{"formula": "gas-phase dissociation GaMe2Br⁻ → GaMe2 + Br⁻", "xc": "ωB97M-V//ωB97X-D3(BJ)", "remark": "not checked against measurements", "dissociation energy at 0 K [eV]": 1.32}
{"formula": "gaseous AuBr3", "case": "name: gold tribromide", "xc": "ωB97M-V//ωB97X-D3(BJ)", "remark": "not checked against measurements; spin-contaminated", "vertical ionization energy [eV]": 9.97}
{"formula": "amorphous Si3N4 surface with 4.3 NH2 nm⁻² and 4.3 NH nm⁻²", "case": "SiH2I2 adsorbed, 1.16 nm² cell, gas at 10 Pa", "xc": "transition-state theory on r2SCAN+rVV10", "remark": "not checked against measurements; one patch of a glass that a learned potential made; the adsorbed molecule has a nearly broken bond; the slab has a lower form", "log10 of the equilibrium fractional coverage by the intact molecule, ignoring reactions (250 °C)": -4.9}
{"formula": "Ti substituting for Al at the coincidence interface of Al3Sc(111) with O-terminated α-quartz SiO2(0001)", "case": "one solute atom per 0.87 nm², matched at 3:4 surface cells, rotated by 30°, SiO2 strained by 1.7% and 1.7%", "xc": "RPBE", "remark": "the same calculation in r2SCAN missed its lab check; an idealized interface, with no sites tried inside the SiO2; the partner has distorted; a lower structure may exist; the conductor would break within itself first; the fracture surfaces are metastable; the bare oxygen-rich face may have a lower form", "Rice-Wang change in the work of separation per solute atom (negative if embrittling) (solute on the Al3Sc fracture surface) [eV]": 0.29}
{"formula": "ZnInGaO4", "sg": "R3m, no. 160", "case": "oxygen vacancies, ordered model, (1 Zn + 3 In)-coordinated O site, charge +2", "xc": "GGA-PBEsol", "remark": "its small supercell probably lowers the symmetry; a lower structure may have been missed; this charge state may not be the stable one", "distance from the vacant site to Zn (the nearest Zn) [Å]": 2.29, "distance from the vacant site to In (the 2 nearest In) [Å]": 2.40, "distance from the vacant site to In (the 3rd nearest In) [Å]": 2.42}
{"formula": "amorphous Al2O3 sandwiched between W(110) electrodes with 6.2 additional O atoms/nm²", "case": "W atom (bonded to 1 O at 2.06 Å and 10 W at 2.69 to 3.25 Å; bonded to the added O; 4.4 Å into the electrode from the electrode's outer plane) at interstitial O (3.3 Å into the electrode from the electrode's outer plane) in a stack", "xc": "PBEsol ΔSCF on r2SCAN geometries", "remark": "atoms' shifts narrowly missed their lab check; one small model of the interface; the stack has a lower, rebuilt form", "core-level W 4f binding-energy shift (relative to the same atom without the defect) [eV]": 0.19, "initial-state part of the W 4f shift (relative to the same atom without the defect) [eV]": 0.26, "final-state (screening) part of the W 4f shift (relative to the same atom without the defect) [eV]": -0.07}
{"formula": "ClF3 adsorbed on H-terminated 4H-SiC(0001), with one H on each top Si atom", "case": "coverage 1.02 per nm², reacted: split into FCl (unbound) and 2 × F (on Si), 2 Cl-F bonds opened", "xc": "HSE06-D3//r2SCAN+rVV10", "remark": "not checked against measurements; other products may be lower", "reactive adsorption energy from the gas (negative if exothermic) [eV]": -6.94}
{"formula": "Sc in place of Ga paired with a vacancy of N at the 180° domain wall on (21-30) in wurtzite GaN", "case": "an IDB* with a kink every 2½ cells, whose step moves those kinks, charge +1, defect at (0.333, 0.667, 0) and (0.333, 0.667, -0.5) of the non-polar parent's cell, one defect per 87 Å² of wall", "xc": "PBEsol on r2SCAN+rVV10 geometries", "remark": "not checked against measurements", "barrier for the same area of wall without the defect [eV]": 1.095}
{"formula": "monoclinic (P21/c) HfO2 with Ce on 12.5% of the cation sites", "case": "clamped to the polar phase's (111) plane at 0% biaxial strain, in its own lowest orientation, one quasi-random Hf28Ce4O64 cell", "xc": "r2SCAN+rVV10", "remark": "the monoclinic phase is strongly distorted", "mean Bader charge of Ce [e]": 2.42, "mean Bader charge of Hf [e]": 2.73, "mean Bader charge of O [e]": -1.35}
{"formula": "gas-phase dissociative electron attachment e⁻ + iPrNH2 → CH3CHNH2 + CH3⁻", "case": "parent molecule: isopropylamine", "xc": "B2GP-PLYP-D3(BJ)//ωB97X-D3(BJ)", "remark": "not checked against measurements", "thermochemical threshold energy at 0 K [eV]": 3.42}
{"formula": "amorphous oxide of Ga and Zn in the atomic ratio 5:1", "case": "O atom (bonded to 2 Ga and 1 Zn; 3.67 Å from the defect) at an O vacancy holding one H (charge -1; as H on metal; the missing O was bonded to 3 Ga; nearest metals Ga at 1.3 Å, Ga at 2.0 Å, Ga at 2.4 Å, Ga at 3.0 Å and Ga at 3.5 Å)", "xc": "LAK on r2SCAN geometries", "remark": "such values missed their lab check; a learned potential made the glass; metals trap two of the electrons, and in HSE06 such forms are almost never as stable as charge +1", "quadrupole coupling C_Q of ¹⁷O [MHz]": 4.53}
{"formula": "gaseous tert-butanethiol (tBuSH)", "case": "C atom (bonded to 3 H and C; one of 3 alike), isolated molecule", "xc": "HSE06 ΔSCF on r2SCAN+rVV10 geometries", "core-level C 1s binding energy (from the vacuum level, calibrated to one measured line) [eV]": 290.60, "core-level C 1s binding-energy shift (relative to C bonded to 4 H in gaseous CH4) [eV]": -0.24}
{"formula": "CoSi2", "sg": "Fm-3m, no. 225", "case": "slip along [100] on the (001) plane, between atomic planes 1.30 Å apart, under 2% tensile biaxial strain in the plane", "xc": "LDA on r2SCAN geometries", "remark": "not checked against measurements", "unstable stacking fault energy (also relaxed sideways) [mJ/m²]": 1821}
{"formula": "C dangling bond (backed by three Si, a C adatom over a second-layer C) near the interface of nitrided SiO2 on the polar faces of 4H-SiC", "case": "0.5 Å into the amorphous SiO2 from interface 1, the Si face, (0001), of 4H-SiC against nitrided SiO2, total charge 0, reaction: C• + H2 → C-H + H", "xc": "r2SCAN meta-GGA", "remark": "one path at one site in one model; the same calculation in HSE06 missed its lab check", "energy of the initial state relative to the neutral dangling bond alone and H2 in the gas [eV]": 0.00, "energy of the transition state relative to the neutral dangling bond alone and H2 in the gas [eV]": 0.34, "energy of the final state relative to the neutral dangling bond alone and H2 in the gas [eV]": 0.04, "reaction energy from separated reactants to separated products [eV]": 0.11}
{"formula": "clean (110) facet of Mo", "case": "reaction [C4H9S]* + Mo(NtBu)2(NMe2)2 → NMe2* + [C4H9S]Mo(NtBu)2(NMe2) (Mo(NtBu)2(NMe2)2 = bis(tert-butylimido)bis(dimethylamido)molybdenum) at a full inhibitor layer of butanethiol (bound by BuSH → C4H9S* + ½ H2; 5.9 per nm²), less one molecule per cell,, 1.54 nm² cell, gas at 10 Pa", "xc": "transition-state theory on rev-vdW-DF2//r2SCAN+rVV10", "remark": "not checked against measurements; an inhibitor lifts off the surface, over an unknown barrier; from a constrained structure, not a true saddle; its electronic state is in doubt; with estimated vibrations", "log10 of the rate constant of the reaction from the adsorbed state in s⁻¹ (250 °C)": -50.4}
{"formula": "gaseous AsCl2Br", "case": "name: bromodichloroarsine", "xc": "binary-encounter-Bethe (BEB) theory on Hartree-Fock orbitals with an ωB97M-V threshold", "remark": "not checked against measurements", "total electron-impact ionization cross section at 100 eV [Å²]": 12.5, "total electron-impact ionization cross section at 200 eV [Å²]": 9.49, "total electron-impact ionization cross section at 500 eV [Å²]": 5.37, "total electron-impact ionization cross section at 1000 eV [Å²]": 3.20}